{"compound": "K3IrO4", "space_group": "I4/mmm, tetragonal", "method": "r²SCAN", "crystallographic density Dx [g/cm^3]": 4.42, "E_coh [eV atom⁻¹]": 4.02}
{"compound": "In2TeSe4", "space_group": "C2/m, monoclinic", "method": "r2SCAN+rVV10", "crystallographic density Dx [g/cm^3]": 5.57, "E_coh [eV atom⁻¹]": 3.13}
{"compound": "Li5SbTe", "space_group": "I41md, tetragonal", "method": "r2SCAN+rVV10", "crystallographic density Dx [g/cm^3]": 3.41, "E_coh [eV atom⁻¹]": 2.81}
{"compound": "Na3HI2", "space_group": "Cmcm, orthorhombic", "method": "r²SCAN", "crystallographic density Dx [g/cm^3]": 3.08, "decomposition energy ΔEd (compound minus competing phases) [meV per atom]": 37, "E_coh [eV atom⁻¹]": 2.39}